Calculated properties

SrU₂O₆ (Immm, #71) / r2SCAN meta-GGA / theoretical density: 9.05 g/cm³ / ΔE vs. competing phases: 48 meV/atom / atomization energy per atom: 6.82 eV per atom
Th3NbSn5 (P63/mcm) / r2SCAN meta-GGA / theoretical density: 9.54 g/cm³ / ΔE vs. competing phases: -9 meV/atom / atomization energy per atom: 5.06 eV per atom / DOS at the Fermi level: 0.43 per eV per atom
NaB₂F₇ (C2/c, #15) / DFT (PBE) / theoretical density: 1.92 g/cm³ / ΔE vs. competing phases: 4 meV/atom / atomization energy per atom: 5.07 eV per atom
CaPt₂Ge₂ (I4/mmm, #139) / r2SCAN meta-GGA / theoretical density: 10.08 g/cm³ / atomization energy per atom: 5.02 eV per atom / DOS at the Fermi level: 0.47 per eV per atom
beta-lithium aluminium hydride / r2SCAN meta-GGA / theoretical density: 1.18 g/cm³ / ΔE vs. competing phases: 27 meV/atom / atomization energy per atom: 2.61 eV per atom; vs experiment: LiAlH4 (P21/c): cohesive energy 1472.7 kJ/mol, or 2.5439 eV per atom (298 K); LiAlH4 (phase not stated): density 0.917 g/cm³ (298 K, monoclinic)
AuTlAs (Cmce) / r²SCAN+rVV10 / theoretical density: 10.66 g/cm³ / ΔE vs. competing phases: 34 meV/atom / atomization energy per atom: 3.12 eV per atom / DOS at the Fermi level: 0.04 per eV per atom
Cs₄Cu₃O₄ (I-4, #82) / r²SCAN+rVV10 / theoretical density: 5.13 g/cm³ / atomization energy per atom: 3.39 eV per atom
Cs₂Rh₃Hg₂Pb₅ (P6/mmm, #191) / r2SCAN meta-GGA / theoretical density: 8.76 g/cm³ / ΔE vs. competing phases: 18 meV/atom / atomization energy per atom: 2.94 eV per atom / DOS at the Fermi level: 0.47 per eV per atom
CsPaF₆ (Cmme, #67) / r²SCAN+rVV10 / theoretical density: 5.21 g/cm³ / ΔE vs. competing phases: -39 meV/atom / atomization energy per atom: 5.54 eV per atom
Na2CoS2 (Ibam) / r²SCAN+rVV10 / theoretical density: 2.83 g/cm³ / ΔE vs. competing phases: 3 meV/atom / atomization energy per atom: 3.65 eV per atom
BiThGeTaO₈ (I-4, #82) / r2SCAN meta-GGA / theoretical density: 8.72 g/cm³ / ΔE vs. competing phases: 39 meV/atom / atomization energy per atom: 6.25 eV per atom
La₂ICl₂ (C2/m, #12) / r²SCAN+rVV10 / theoretical density: 4.75 g/cm³ / atomization energy per atom: 4.53 eV per atom
YNiB₂ (Cmcm, #63) / r2SCAN meta-GGA / theoretical density: 6.06 g/cm³ / ΔE vs. competing phases: 100 meV/atom / atomization energy per atom: 5.80 eV per atom / DOS at the Fermi level: 0.37 per eV per atom
Ti6CuAl (P-6m2) / DFT (PBE) / theoretical density: 4.82 g/cm³ / ΔE vs. competing phases: 68 meV/atom / atomization energy per atom: 4.95 eV per atom / DOS at the Fermi level: 1.42 per eV per atom
InGaTe5 (I-4) / r²SCAN+rVV10 / theoretical density: 5.92 g/cm³ / ΔE vs. competing phases: 5 meV/atom / atomization energy per atom: 2.89 eV per atom
Ba6MgIrZn (Immm), no spin / r2SCAN meta-GGA / theoretical density: 4.78 g/cm³ / atomization energy per atom: 2.59 eV per atom / DOS at the Fermi level: 1.23 per eV per atom
GaI₃ (gallium triiodide) (P2₁/c, #14) / r²SCAN+D4 / theoretical density: 4.48 g/cm³ / ΔE vs. competing phases: -132 meV/atom; vs experiment: density 4.5 g/cm³ (monoclinic, 298 K)
NiFeO(AsO₄) (C2/c, #15) / r²SCAN+U / theoretical density: 4.76 g/cm³ / ΔE vs. competing phases: 26 meV/atom
TlAl₃Te₅ (P2₁, #4) / r2SCAN meta-GGA / theoretical density: 4.92 g/cm³ / ΔE vs. competing phases: 38 meV/atom / atomization energy per atom: 3.22 eV per atom
SrPdZrSe₃ (Cmcm, #63) / optB86b-vdW / theoretical density: 6.43 g/cm³ / ΔE vs. competing phases: 33 meV/atom
Rb₂AgPtBr₆ (I4/mmm, #139) / HSEsol / theoretical density: 5.35 g/cm³
La₂CoMnO₆ (lanthanum cobalt manganite) (C2/m, #12) / DFT (PBE) / theoretical density: 6.83 g/cm³ / ΔE vs. competing phases: 5 meV/atom / atomization energy per atom: 6.06 eV per atom / DOS at the Fermi level: 0.23 per eV per atom
Tb₃Os (Pnma, #62) / r2SCAN meta-GGA / theoretical density: 10.39 g/cm³ / ΔE vs. competing phases: -21 meV/atom / DOS at the Fermi level: 0.64 per eV per atom
CaZnSn (F-43m, #216) / r2SCAN meta-GGA / theoretical density: 5.04 g/cm³ / ΔE vs. competing phases: 64 meV/atom / atomization energy per atom: 2.80 eV per atom / DOS at the Fermi level: 0.11 per eV per atom
NaTcO₃ (Pnma, #62) / r2SCAN meta-GGA / theoretical density: 5.12 g/cm³ / ΔE vs. competing phases: -5 meV/atom / atomization energy per atom: 4.95 eV per atom / DOS at the Fermi level: 0.31 per eV per atom
Ga2V3O8 (C2/m) / r²SCAN+U / theoretical density: 4.75 g/cm³ / ΔE vs. competing phases: 2 meV/atom
LaOs2B2C (I4/mmm) / DFT (PBE) / theoretical density: 11.51 g/cm³ / ΔE vs. competing phases: 164 meV/atom / atomization energy per atom: 7.10 eV per atom / DOS at the Fermi level: 0.65 per eV per atom
Tl₄Sb₄O₁₃ (F-43m, #216) / r2SCAN meta-GGA / theoretical density: 8.55 g/cm³ / ΔE vs. competing phases: 76 meV/atom / atomization energy per atom: 3.92 eV per atom / DOS at the Fermi level: 0.02 per eV per atom
YPb₂ (Cmcm, #63) / r2SCAN meta-GGA / theoretical density: 9.77 g/cm³ / ΔE vs. competing phases: -38 meV/atom / atomization energy per atom: 3.76 eV per atom / DOS at the Fermi level: 0.45 per eV per atom
SnClF (Pnma) / r²SCAN+rVV10 / theoretical density: 4.35 g/cm³ / ΔE vs. competing phases: -5 meV/atom / atomization energy per atom: 3.74 eV per atom
Li2RhSi3 (P63/mmc) / DFT (PBE) / theoretical density: 3.89 g/cm³ / ΔE vs. competing phases: -59 meV/atom / atomization energy per atom: 4.25 eV per atom / DOS at the Fermi level: 0.26 per eV per atom
K₃CuO₃ (Cmcm, #63) / r2SCAN meta-GGA / theoretical density: 2.88 g/cm³ / ΔE vs. competing phases: 34 meV/atom / atomization energy per atom: 3.31 eV per atom